Simulation summary

F/NH-terminated amorphous Si₃N₄ (4.3 F nm⁻², 4.3 NH nm⁻²), reaction N-H* + Hf(MeCp)2Me(OMe) → N-Hf(MeCp)2Me* + MeOH (Hf(MeCp)2Me(OMe) = methoxo(methyl)bis(methylcyclopentadienyl)hafnium), 1.16 nm² cell, gas at 10 Pa by transition-state theory on optB88-vdW//r2SCAN+rVV10 (remark: not checked against measurements; its edge-sharing tetrahedra may be unusually reactive; one patch of a glass that a learned potential made; the slab has a lower form; with estimated vibrations) => Arrhenius activation energy of desorption of the gaseous product (250 °C) 0.60 eV, log10 of the rate constant of desorption of the gaseous product in s⁻¹ (250 °C) 10.5
amorphous MoO3 with 4.1 OH per nm² (a model of molybdenum's native oxide), reaction O-H* + Ru(EtCp)2 → O-Ru(EtCp)* + EtCpH (Ru(EtCp)2 = bis(ethylcyclopentadienyl)ruthenium) at a full inhibitor layer of acetic acid (bound by AcOH + OH* → C2H3O2* + H2O; 4.1 per nm²), less one molecule per cell,, 1.46 nm² cell, gas at 10 Pa by transition-state theory on rev-vdW-DF2//r2SCAN+rVV10 (remark: not checked against measurements; one patch of a glass that a learned potential made; the reference layer relaxed to a lower form; with estimated vibrations) => Arrhenius activation energy of desorption of the gaseous product (250 °C) 1.40 eV, log10 of the rate constant of desorption of the gaseous product in s⁻¹ (250 °C) 5.2
2×1 reconstruction of Si(100) with one NH₂ and one H coadsorbed on each dimer and NH₂ at the same end of every dimer in a row, reaction Si-H* + Ru(EtCp)2 → Si-Ru(EtCp)* + EtCpH (Ru(EtCp)2 = bis(ethylcyclopentadienyl)ruthenium) at a full inhibitor layer of butanethiol (bound by BuSH + NH2* → C4H9S* + NH3; 3.4 per nm²), less one molecule per cell,, 1.18 nm² cell, gas at 10 Pa by transition-state theory on rev-vdW-DF2//r2SCAN+rVV10 (remark: not checked against measurements; its electronic state is in doubt; the separated products may be too high; with estimated vibrations) => Arrhenius activation energy of desorption of the gaseous product (250 °C) 1.16 eV, log10 of the rate constant of desorption of the gaseous product in s⁻¹ (250 °C) 9.8
a-WO₃ surface (4.1 OH nm⁻²) representing the native oxide of tungsten, reaction C4H10O3P* + H2O → BuPO3H2 + OH* at a full inhibitor layer of butylphosphonic acid (bound by BuPO3H2 + OH* → PC4H10O3* + H2O; 1.4 per nm²), 1.46 nm² cell, gas at 10 Pa by transition-state theory on ωB97M-V//r2SCAN+rVV10 (remark: r2SCAN+rVV10 missed its lab check on layers' densities and losses; one patch of a glass that a learned potential made; with estimated vibrations) => Arrhenius activation energy of desorption of the gaseous product (250 °C) 1.17 eV, log10 of the rate constant of desorption of the gaseous product in s⁻¹ (250 °C) 8.1